First-principles data

Compound; Space group; Method; Result
Ni2RhPdSi2; #99; r²SCAN; "ε_2 at 3 eV excluding the intraband (Drude) term 15; ε_2 at 5 eV excluding the intraband (Drude) term 9.2"
CsK3ZnBi2; P63/mmc; r2SCAN+rVV10; "conduction-band effective mass parallel to the ab plane 0.21 m_0; m_e*[001] 0.15 m_0"
SrMoO3; #12; r2SCAN+U; total magnetic moment per atom 0.00 μB/atom
ErPtF7; #14; r²SCAN; "conduction-band effective mass at 13° from the normal to the (001) plane 2.5 m_0; electron effective mass m_e* at 13° from a 7.7 m_0; electron effective mass along b 9.1 m_0"
Au8Ga2Ge; #12; r²SCAN; volume per atom 18.1 Å³/atom
Fe3S4; #2; r²SCAN; "iron 3d occupation number per atom 6.4; DOS-weighted average of E − E_F over occupied Fe 3d states -3.67 eV; sulfur 3p occupation number per atom 4.6; DOS-weighted average of E − E_F over occupied S 3p states -3.98 eV"
GeSbS; #52; r2SCAN+rVV10; "E_hull 15 meV per atom; E_coh 3.50 eV per atom; density 4.34 g cm⁻³; ΔH_f (incl. SOC) -0.183 eV per atom"
AgGe2O2(AsO4); C2/c; r²SCAN; energy separation between the two highest valence bands 0.17 eV
C10H8N14Zn; #2; r2SCAN+rVV10; "hydrogen 1s occupation number per atom 0.7; centre of gravity of the occupied H 1s states with respect to the top of the valence band -6.49 eV"
Cu2CrTi3(PO4)6; #1; r2SCAN+U; density of electronic states at ε_F 0.30 per eV per atom
Ca4Ru; #72; r2SCAN+rVV10; "ruthenium 4d occupation number per atom 8.3; DOS-weighted average of E − E_F over occupied Ru 4d states -1.16 eV"
Gd2Ge2O7; #2; r²SCAN; "conduction-band density-of-states effective mass 0.41 m_0; effective DOS N_c (T = 300 K) 6.6e+18 cm⁻³; energy separation to the next conduction band of the same spin 0.26 eV; opposite-spin CB edge relative to the overall CB minimum 0.02 eV; hole mass 11 m_0; hole DOS effective mass 5.1 m_0"